Simulation summary

Task: estimate the PBE result for the (100) surface of HfO2 (P42/nmc) (14.2 Å film).
Answer: electron affinity (EA) 1.85 eV
As measured, HfO2 (phase not stated) has an electron affinity of 2.5 eV.

Q: What does PBE give for a substitutional Cd impurity at the Zn site (Cd_Zn) (site 2 of 3) in Mg2Zn3O5 (#160) (site fraction 1/9)?
A: The lattice parameter a is 3.291 Å, the lattice parameter c is 40.28 Å, the avg. dopant–NN distance (4 neighbors) is 2.199 Å and the relative change in volume per atom is 2.242 %.

Task: estimate the PBEsol result for a substitutional Ag dopant (Ag_Rh) in Rh (rhodium metal) (site fraction 1/27).
Answer: density of states within about 0.4 eV of the Fermi energy 1.404 states/eV per atom

Task: estimate the PW91 result for a (11-20) slab of InN (indium(III) nitride) (film 3.6 angstroms in thickness) (remark: doubtful: it includes the strain energy of another functional's geometry).
Answer: E_surf 1.05 J m-2

Q: What does MS2 give for Mn2CoCuSb2 (#115)?
A: The magnetic moment per atom is 1.33 μB per atom.

Task: estimate the PBE result for the (0001) surface of C40 TaSi2 (P6422) (4.4 Å film).
Answer: avg. NN distance rNN 2.583 Å, film thickness (nucleus to nucleus) 2.413 Å and minimum atomic pair distance r_min 2.583 Å

Task: estimate the PBEsol result for P substituting for Se (site 1 of 4) in SiSSe (P1) (25% P).
Answer: lattice parameter a 5.836 Å, lattice parameter b 6.046 Å, lattice parameter c 7.826 Å, avg. dopant–NN distance (2 neighbors) 2.243 Å and relative change in volume per atom -3.768 %

Task: estimate the rSCAN result for LuBiV2O8 (#82).
Answer: theoretical band gap 2.55 eV

Q: What does PBEsol give for a neutral interstitial He atom (He_i) in Sc2BC2 (#139) (25-atom host supercell, chemical potentials taken from the elemental phases)?
A: The ΔEf is 1.96 eV.

Q: What does rev-vdW-DF2 give for a neutral Se-on-Mo antisite (Se_Mo) (site 1 of 3) in WMo3Se8 (#25) (24-atom host supercell, chemical potentials taken from the elemental phases) (remark: doubtful)?
A: The ΔEf is 5.11 eV.

Q: What does r2SCAN give for a neutral Y-on-I antisite (Y_I) in a sheet of YCI (supercell of 24 atoms)?
A: The density of states within about 0.4 eV of the Fermi energy is 0.361 states/eV per atom.

Q: What does rVV10 give for a neutral Bi monovacancy (V_Bi) (site 1 of 2) in GeBi2Te4 (#160) (28-atom host supercell, chemical potentials taken from the elemental phases)?
A: The ΔEf is 1.79 eV.